Within LAK ΔSCF on r2SCAN geometries, an O atom (neighbours In at 2.10 Å (which has 5 O), In at 2.14 Å (5 O), In at 2.19 Å (5 O); 3.18 Å from the defect) at an O vacancy (charge +2; the missing O was bonded to 3 In; nearest metals In at 2.3 Å, In at 2.5 Å, In at 3.2 Å, In at 3.6 Å and In at 3.7 Å) in amorphous In-Zn-O with In:Zn = 5:1 (remark: not checked against measurements; a learned potential made the glass; includes a lasting rearrangement of the glass; without the cell's charged background, about 0.2 eV higher per unit of positive charge) is found to have an O 1s BE shift vs. mean O BE of the defect-free film of 0.01 eV.

Within binary-encounter-Bethe (BEB) theory on G0W0 levels//ωB97X-D3(BJ), gaseous InMeCl (name: chloro(methyl)indium) (remark: not checked against measurements) is found to have an electron-impact TICS at 10 eV of 0.249 Å², an electron-impact TICS at 12 eV of 0.906 Å², an electron-impact TICS at 15 eV of 2.47 Å², an electron-impact TICS at 20 eV of 5.13 Å², an electron-impact TICS at 30 eV of 8.46 Å² and an electron-impact TICS at 50 eV of 11.1 Å².

SiCl4* dissociation to SiCl3* + Cl* on the Ru/Si termination of CsCl-type RuSi(110), F-precovered at 12.3 nm⁻² (surface cell area 0.97 nm²) was studied in harmonic transition-state theory on r2SCAN+rVV10//rev-vdW-DF2 (remark: the same calculation in rev-vdW-DF2 missed its lab check on clean surfaces' barriers; the surface itself rearranges; the layer rearranges into a lower form than its reference; an adsorbed state may be short-lived; the layer has a lower arrangement that the search missed; counts from the reactant's rearranged layer; the top may be too high, as its layer is in a higher form than the reactant's; may include a further rebuilding of the surface; only an estimate, as no saddle converged; DFT didn't follow the whole path), where its log10 of the forward rate constant in s⁻¹ at 200 °C equals -21.4, its log10 of the forward rate constant in s⁻¹ at 300 °C equals -15.8 and its log10 of the forward rate constant in s⁻¹ at 400 °C equals -11.9.

interstitial H near the interface of Al2O3 on In0.5Ga0.5As(110) (0.3 Å into the amorphous Al2O3 from interface 2, the lower (110) face of In0.5Ga0.5As against Al2O3, bonded to 1 As at charge +1, bonded to 1 As at charge -1) was studied in DFT (r2SCAN) (remark: one site in one model; includes a wider rearrangement of the stack; the same calculation in HSE06 missed its lab check), where its effective Hubbard correlation energy U of the defect at charge 0 equals 0.37 eV.